Simulation summary

Q: What does r²SCAN give for Zr2Ni2GaBi in I-42d (at 600 K)?
A: The lattice contribution to the thermal conductivity parallel to a is 4.3 W m-1 K-1, the lattice thermal conductivity κl in the b direction is 4.3 W m-1 K-1 and the c-axis lattice thermal conductivity is 3.6 W m-1 K-1.

Task: estimate the HSE result for BTe in R-3m.
Answer: ε∞ 8.46, refr. index 2.91, Δn 0.837, sub-gap reflectivity R 0.238 and αe 7.06 Å³ per formula unit

Task: estimate the r2SCAN+U and HSE06 result for orthorhombic K1 Mn1 Na1 O2 in No. 66.
Answer: static εr 12.6

Q: What does r²SCAN give for tetragonal Mn2 O3 Pr2 Se2 in No. 139 (T = 300 K)?
A: The median mean free path (MFP) of heat-conducting phonons is 3.6 nm, the median velocity of the phonons responsible for heat conduction is 2.7 km s⁻¹ and the median phonon lifetime (heat-carrying modes) is 1.2 ps.

Task: estimate the PBEsol with spin–orbit coupling result for cubic Ca1 Pb3 in No. 221.
Answer: λe-ph 0.42, relative contribution of the three lowest phonon branches to λ 29 %, superconducting transition temperature 0.17 K, Tc (anisotropic) 0.15 K, McMillan Tc 0.19 K and Allen-Dynes superconducting critical temperature 0.20 K
Experiment gives it a superconducting temperature of 0.84 K (L1_2).

Task: estimate the r2SCAN+rVV10 and r2SCAN result for Ga2S3 in Cm.
Answer: stiffness coefficient c44 14.9 GPa, stiffness coefficient c55 14.7 GPa, stiffness coefficient c66 27.6 GPa, stiffness coefficient c15 -1.7 GPa, stiffness coefficient c25 -2.4 GPa and stiffness coefficient c35 6.4 GPa

Task: estimate the r²SCAN result for monoclinic Cd1 Cu2 S1 Se3 Si1 in No. 8.
Answer: rate of change of the top mode's frequency with pressure 8.4 cm-1/GPa, mode Grüneisen parameter γ of the highest optical phonon 1.28, γ_min for phonon modes with ω ≥ 50 cm-1 -2.1 and bulk modulus (K) 70 GPa

Q: What does r²SCAN give for rock-salt CrN?
A: The specific heat capacity at room temperature is 0.552 kJ/(kg K).

Q: What does r²SCAN give for Er2(SeO3)3 in P-1 (at 300 K)?
A: The 50% quantile of the κL-weighted phonon frequency distribution for a 100 nm grain size is 42 cm-1 and the 90% quantile of the κL-weighted phonon frequency distribution for a 100 nm grain size is 140 cm-1.

Q: What does r2SCAN with spin–orbit coupling give for free holes in cubic Ba2 Ga1 O6 Ta1 in No. 225?
A: The maximum PF/τ at room temperature is 36 ×10¹⁰ W/(m K² s), the maximum PF/τ at 600 K is 62 ×10¹⁰ W/(m K² s) and the maximum PF/τ at 900 K is 75 ×10¹⁰ W/(m K² s).

Q: What does r²SCAN give for olivine-type NaLuSiO4 (T = 300 K)?
A: The 50% quantile of the κL-weighted phonon frequency distribution for a 100 nm grain size is 77 cm-1 and the 90% quantile of the κL-weighted phonon frequency distribution for a 100 nm grain size is 201 cm-1.

Task: estimate the HSE06 with spin–orbit coupling result for free holes in zinc-blende CdO.
Answer: maximum PF/τ at room temperature 20 ×10¹⁰ W/(m K² s), maximum PF/τ at 600 K 53 ×10¹⁰ W/(m K² s) and maximum PF/τ at 900 K 85 ×10¹⁰ W/(m K² s)